Compound & Symmetry & Case & Functional & Remark & Result \\
\hline
Si2N2O & Cmc21 & C on N's site next to N on O's site, charge -1, spin 1/2, about C1 symmetry & HSE06 hybrid DFT & - & total spin-up minus spin-down population of the C atoms 0.75 electrons; total spin-up minus spin-down population of the N atoms 0.15 electrons; total spin-up minus spin-down population of the O atoms 0.04 electrons; total spin-up minus spin-down population of the Si atoms 0.06 electrons \\
wurtzite gallium nitride & P6$_3$mc & complex of a Ga vacancy defect and Cd at the Ga position, net spin 0 μB at charge 0 and 1 μB at charge -1, in a metastable form at charge -1 & r2SCAN meta-GGA & the same atoms are lower as another defect; a lower electronic state was found; such energies were too low in their lab check & E$_{em}$^vert (e⁻ capture, initial q = 0) 0.24 eV; vertical photoionisation energy for electron release from charge state -1 1.88 eV; vertical emission energy for radiative capture of a hole by the defect in charge state -1 0.49 eV; vertical optical ionization energy, hole to the valence band, initial charge state 0 2.12 eV \\
interstitial H near the interface of SiO2 on Si(001) (model 2) & - & 0.1 Å into the Si from interface 1, bonded to 2 Si at charge +1, bonded to 1 Si at charge -1 & HISS & one site in one model; includes a wider rearrangement of the stack; its rebonding leaves an atom further out short of a bond; its depth differs with its charge; the same calculation in HSE06 missed its lab check & effective correlation energy U_eff at charge state 0 -0.04 eV \\
zero-bias MIM junction of FE ZrO$_2$(111) (Pca2_1) with Ru(0001) on both sides & - & 6 cation planes thick, hcp Ru strained to fit the film, abrupt single-domain model, polarization counted from cubic fluorite, with 1/2 O added for each outermost cation at its top interface, polarized away from the top interface & PBEsol on r2SCAN+rVV10 geometries & not checked against measurements & internal electric field along the film normal (positive along the polarization) -1.2 MV/cm \\
bare β-Si3N4(10-10) & - & C atom (in CH3; bonded to 3 H, and to Si of the surface; one of 2 alike) of reacted GaMe3 (split into CH3Ga (on N) and 2 × CH3 (on Si)), coverage 0.76 per nm² & PBEsol ΔSCF on r2SCAN+rVV10 geometries & not checked against measurements; other products may be lower & C 1s BE shift relative to C coordinated to 3 H and one Ga in trimethylgallium (TMG) vapor 0.60 eV \\
4H-silicon carbide & - & complex of interstitial C and Mg at the Si position, on the quasi-cubic site of Si, net spin 0 μB at charge 0 and 1 μB at charge -1 & HSE06 hybrid DFT & - & (0/-1) level relative to the valence band maximum 1.88 eV; (0/-1) level's depth below the conduction band minimum 1.26 eV \\
a-GeO$_2$ & - & one N2 molecule, at one cell's bottleneck, in a ring of 7 Ge and 7 O atoms, centred 2.38 Å from the nearest atom of the undisturbed glass, closest contact N to O 2.70 Å, at the transition state & r2SCAN+rVV10 & a learned potential made the glass & rigid-host harmonic ω$_{max}$ of the guest 2490 cm-1; harmonic vibrational frequency of the guest's 2nd highest mode with the glass atoms frozen 240 cm-1; 3rd highest guest harmonic frequency in the frozen-host approximation 220 cm-1; 4th largest harmonic wavenumber of the guest species with the host immobilized 150 cm-1; 5th largest harmonic wavenumber of the guest species with the host immobilized 90 cm-1 \\
hydroxylated anatase TiO2(001), with 4.7 terminal OH per nm² & - & N atom (bonded to 2 H and C, and to Ti of the surface) of intact adsorbed aniline, coverage 0.78 per nm² & PBEsol ΔSCF on r2SCAN+rVV10 geometries & the real surface's full reconstruction is left out & N 1s binding energy (referenced to the vacuum level of the adsorbate-free surface, calibrated to one measured line) 405.61 eV \\
germanium & Fd$\bar{3}$m & substitutional Te on the Ge site at the 30° Shockley partial dislocation, Burgers vector 1/6⟨112⟩, line along ⟨110⟩, glide plane (111), core structure: glide set, with its core atoms paired along the line, one defect per 16.1 Å of line & HSE06 on r2SCAN geometries & not checked against measurements; an electronic state is unsure & ground-state charge of the core-segregated defect with E$_F$ at the middle of the band gap 0.00 e; most stable charge state in the bulk with the Fermi level at mid-gap 2 e; charge transition level ε(+2/0) at the dislocation core, relative to the bulk VBM 0.18 eV; Fermi level above the bulk VBM at which the defect in the bulk changes between charge states +2 and +1 0.60 eV \\
α-cristobalite SiO$_2$(101) slab bearing 4.9 single silanols (≡Si-OH) per square nanometer of surface & - & band of the O-H stretch of OH bonded to Hf (the 3rd highest in wavenumber of 3 such; one mode per cell) at the reacting site before the step Hf-O-H* + SiMe3(NMe2) → Hf-O-SiMe3* + HNMe2 (earlier: HfCl4 binds at O-H and loses Cl as HCl, then H2O replaces the grafted group's Cl with OH, releasing HCl (three times)), 1.6 nm² cell & DFT (PBEsol) & such values missed their lab check in r2SCAN+rVV10 & harmonic vibrational frequency 3708 cm-1 \\
a-InGaZnO (In:Ga:Zn = 4:1:1) & - & Ga atom (neighbours O at 1.82, 1.86 and 1.86 Å; H at 1.65 Å; nearest metal In at 3.14 Å; 1.65 Å from the defect) at an O vacancy holding one H (charge +1; as H on metal; the missing O was bonded to 2 In, 1 Ga and 1 Zn; nearest metals Ga at 1.9 Å, In at 2.3 Å, Zn at 2.5 Å, In at 2.7 Å and In at 3.9 Å) & r2SCAN meta-GGA & not checked against measurements; a learned potential made the glass; without the cell's charged background, about 0.2 eV higher per unit of positive charge; with the core hole its sign may differ & initial-state contribution to the Ga 1s binding energy shift from the average over Ga atoms in the defect-free film 0.44 eV; Ga 1s binding energy shift in the initial-state approximation, relative to the same atom without the defect 0.40 eV \\
AlEt3 adsorbed on hydroxylated β-Ga2O3(010), with 5.8 terminal OH and 5.8 bridging OH per nm² & - & coverage 0.73 per nm², intact & rev-vdW-DF2//r2SCAN+rVV10 & not checked against measurements; counts from the monomer, though the vapour can be largely dimers & adsorption energy (negative if bound) -1.53 eV \\